First-principles data

Calculations on the gas-phase dissociative electron attachment e⁻ + Ta(NMe2)3 → Ta(NMe2)2 + NMe2⁻ with B2GP-PLYP-D3(BJ)//ωB97X-D3(BJ) (remark: not checked against measurements) yield a 0 K thermochemical threshold energy of 3.39 eV.